Simulation summary

Calculations on Cd2HfTiO6 in R3 with r²SCAN (remark: doubtful: it includes the strain energy of another functional's geometry) yield an energy of mixing from CdHfO3 and CdTiO3 in the R3c structure of 6.461 meV/atom.